First-principles data

| compound | space group | system | theory | remark | result |
|---|---|---|---|---|---|
| diamond cubic Si | Fd-3m | Pt on Si's site next to Zn on Si's site, charge -1, spin 1/2, about Cs symmetry, nucleus: Pt with 3 Si at 2.32 to 2.34 Å and 1 Zn at 2.54 Å, part of the defect and with the most spin | PBEsol on HSE06 geometries | transition-metal guests' couplings missed their lab check; sensitive to the k-mesh; rough, as it's sensitive to the k-mesh; the orbital term is left out, and may be large | axial ¹⁹⁵Pt hyperfine coupling b (A∥ = a + 2b) 91.8 MHz |
| antipolar orthorhombic (Pbca) Hf0.25Zr0.75O2 with Gd on 12.5% of the cation sites and compensating vacancies on 3.12% of the O sites | - | stress-free, one quasi-random Zr21Hf7Gd4O62 cell | r2SCAN+rVV10 | - | volume per cation site 34.48 Å³ |